Calculations on Zr₅MoSi₄ in P4/m, No. 83 with PBEsol+DMFT yield a maximum PM-phase persistent d-shell moment of 0.065 μB, a largest instantaneous d-shell magnetic moment of 1.747 μB and a mass enhancement m*/m of 1.018.

With PBEsol, we obtain for BaLu₂Se₄ in Fd-3m, No. 227 a min. optical phonon freq. at Γ (imag. as negative) of 39.96 1/cm, a direction-averaged optical dielectric constant of 6.028, a direction-averaged n(0) of 2.455 and a linear birefringence (e-ray index minus o-ray index) of 0.000.

Calculations on YInSSe in R3m with HSEsol yield a calculated Eg (direct) of 2.377 eV.

Calculations on Cu₃RhAl₄ in Cmmm, No. 65 with PBEsol yield a θD from the mean sound velocity of 433.7 K.

Calculations on ZnCdSn2P3As in P1 (-1% biaxial strain in the (001) plane) with DD-r2SCANH yield a calculated Eg (direct) of 1.192 eV.

With PET-OMAD-S (machine-learned potential), we obtain for Cs₂KAlCl₆ in Fm-3m, No. 225 (remark: without LO-TO splitting) a maximum zone-center phonon frequency (no LO-TO splitting) of 345 1/cm.

With PBEsol, we obtain for MgZn₄Se₅ in I-4, No. 82 (remark: without LO-TO splitting) a maximum zone-center phonon frequency (no LO-TO splitting) of 285 1/cm.

Calculations on Al₆AsN₅ in P31m, No. 157 with r2SCAN yield a Tr(κL)/3 at 300 K of 50.33 W/(m·K), a κL (⊥ c, 300 K) of 48.48 W/(m·K), a κL along the c axis at 300 K of 54.04 W/(m·K) and an average lattice thermal conductivity of the isotopically pure crystal at 300 K of 50.35 W/(m·K).

Calculations on SrSnO₂ in Pmmn, No. 59 with PBEsol (remark: without LO-TO splitting) yield a maximum zone-center phonon frequency (no LO-TO splitting) of 666 1/cm.

Calculations on Hf₃S₅Se in R3, No. 146 with BEEF-vdW yield a mean atomic volume of 25 Å^3/atom.

Calculations on LaAuGa₂ in R-3m, No. 166 with r2SCAN yield a N(E) within ~0.2 eV of EF of 0.427 states/eV per atom, an avg. Fermi velocity vF of 6.146 10⁵ m/s, an intraband plasma frequency ωp (isotropic average) of 4.558 eV, a Drude ħω_p (ab-plane component) of 4.894 eV, a Drude ħω_p (c-axis component) of 3.800 eV and a product of resistivity and electron mean free path, averaged over directions of 15.74 10⁻¹⁶ Ω m².

With PBEsol, we obtain for Si2GeSn in Cm (remark: without LO-TO splitting) a maximum zone-center phonon frequency (no LO-TO splitting) of 424 1/cm.

With PET-MAD-S 1.6 (machine-learned potential), we obtain for K₄GaBr₅ in I4, No. 79 (+3% (001) biaxial strain, out-of-plane dimension fixed) an E(ε) − E(0) of 6.923 meV atom⁻¹ and a ⟨σ∥⟩ (tension positive) of 0.950 GPa.

Calculations on CoNiGeSi₃ in R3m, No. 160 with vdW-DF2 yield a formation energy of 0.0 eV per atom.

With PBEsol, we obtain for NbVW in P-3m1, No. 164 (under +3.6% shear between [0001] and [1-100]) a N(E) within ~0.2 eV of EF of 1.064 states/eV per atom, an E(ε) − E(0) of 3.627 meV atom⁻¹ and a σ_shear of 2.356 GPa.

With PBEsol, we obtain for Cu₂HgGeTe₂SSe in Cm, No. 8 (uniaxial [001] strain of -2.4%) a min. optical phonon freq. at Γ (imag. as negative) of 28.40 1/cm.